Calculated properties

formula & symmetry & system & functional & remark & result \\
\hline
C4H6N6O3 & C2/c & at 2 GPa & r2SCAN+D3(BJ) & - & hole effective mass (harmonic mean over directions) 3.559 mₑ \\
Mo$_{2}$VPd$_{2}$Se$_{10}$ & P$\bar{3}$m1 & - & HSE06 & - & mean density of states in a window of roughly ±0.4 eV centred on E$_{F}$ 0.335 states/eV per atom; spin polarization near the Fermi level 29.75 %; highest spin moment of any atom 1.789 Bohr magnetons \\
Fe5Al3 & Cmmm & -0.75% uniaxial strain along [001] & PET-OMat-S (machine-learned potential) & - & strain energy per atom 0.471 meV/atom; uniaxial stress (tension positive) -1.698 GPa \\
CsRbK4Cl6 & C2/m & - & PBEsol & - & mean atomic volume 32.9 A^3/atom \\
In$_{5}$Cu$_{3}$Co$_{2}$ & P3m1 & at 4 GPa & r2SCAN & - & mean density of states in a window of roughly ±0.2 eV centred on E$_{F}$ 0.489 states/eV per atom; spin polarization near the Fermi level -29.86 %; highest spin moment of any atom 1.511 Bohr magnetons \\
RuKO$_{3}$ & Pm$\bar{3}$m & - & SevenNet-l3i5 (machine-learned potential) & - & ΔH$_{f}$ -1.13 eV per atom \\
Pt$_{2}$ZrSe$_{6}$ & C2/m & - & r2SCAN & - & calculated smallest direct gap 0.877 eV \\
AlPt$_{2}$CaSi & P4/nmm & - & PET-MAD-S 1.6 (machine-learned potential) & - & K$_{0}$ 109 GPa \\
NiPt$_{2}$Ta & I$\bar{4}$m2 & - & PBEsol & without LO-TO splitting & ω$_{max}$(Γ) 203 1/cm \\
Mg4NiPtS8 & C2/m & - & HSE06 & doubtful: the average over energy may be far from the value at the Fermi level itself, and can even change the other way & mean density of states in a window of roughly ±0.4 eV centred on E$_{F}$ 0.152 states/eV per atom \\
InSbSe$_{2}$ & P4/mmm & - & MACE-MPA-0 (machine-learned potential) & - & mean atomic volume 26.4 A^3/atom \\
Ta2Mn4GeSi & P4/mmm & - & HSE06 & doubtful: it relaxed to a cell whose proportions differ from the given one's by over 8%; without LO-TO splitting & ω$_{max}$(Γ) 271 1/cm \\
CrCs$_{3}$O$_{8}$ & I$\bar{4}$2m & - & PBEsol & - & reflectivity at 589 nm 13.41 %; refractive index n (λ = 589 nm) 2.154; Im(ñ) at 589 nm 0.056; refractive index n (λ = 193 nm) 1.764; Im(ñ) at 193 nm 0.476 \\
TiNb3S4Se4 & P3m1 & at 3 GPa & rVV10 & - & magnetization M 0.08 μB per atom \\
PAt$_{3}$ & R$\bar{3}$ & - & HSE06+D3(BJ) & - & lowest zone-center optical phonon frequency (negative if imaginary) 31.94 1/cm \\
LaPtGaN & P4/nmm & - & optB88-vdW & doubtful: it includes the strain energy of another functional's geometry & ΔH$_{f}$ -1.13 eV per atom \\
ordered In$_{0.5}$Al$_{0.25}$Ga$_{0.25}$S & P1 & on the lattice of In2AlGaSe4 & AM05 & - & calculated band-gap energy 0.93 eV \\
SnBa$_{2}$I$_{6}$ & R$\bar{3}$m & - & LDA & - & calculated band-gap energy 1.51 eV \\
BiCa$_{2}$KO$_{5}$ & Immm & - & PBEsol & doubtful: two programs disagree under PBEsol & hole effective mass (harmonic mean over directions) 1.925 mₑ \\
Li$_{4}$BaAs$_{2}$ & R$\bar{3}$m & - & r2SCAN+rVV10 & - & mean atomic volume 20.5 A^3/atom \\
MoHf$_{4}$CN$_{4}$ & I4mm & - & r2SCAN & - & mean density of states in a window of roughly ±0.2 eV centred on E$_{F}$ 0.388 states/eV per atom \\
CoIr$_{2}$Zr & P4/mmm & - & HSE06 & - & Θ$_{D}$ (elastic) 431.8 K \\
FeTa$_{4}$P & P4/mcc & -2.4% biaxial strain in the (001) plane & SOGGA & - & mean density of states in a window of roughly ±0.4 eV centred on E$_{F}$ 0.834 states/eV per atom \\
Bi$_{4}$In$_{2}$Ba$_{3}$ & C2/m & +1.5% uniaxial strain along [001], other dimensions held & r2SCAN & - & mean density of states in a window of roughly ±0.2 eV centred on E$_{F}$ 0.145 states/eV per atom; strain energy per atom 0.923 meV/atom; uniaxial stress (tension positive) 0.648 GPa \\